Calculated properties

| Formula | Symmetry | Functional | Remark | Energy of mixing ΔE_mix (reference states: Hf₂MoC₂N and Ti₂MoC₂N, both in space group Imm2) [meV/atom] |
|---|---|---|---|---|
| HfTiMoC₂N | Imm2 | MACE-MPA-0 (machine-learned potential) | - | 15.36 |
| Hf3TiMo2C4N2 | C2 | MACE-MPA-0 (machine-learned potential) | doubtful: the cell and its end members may not have kept one structure | 6.928 |